DFT results

ScHf₃ (space group #194), (101̄0) surface, 11.1 Å film
functional: DFT-PBEsol
remark: doubtful: it includes the strain energy of another functional's geometry
γ_surf: 1.78 J/m2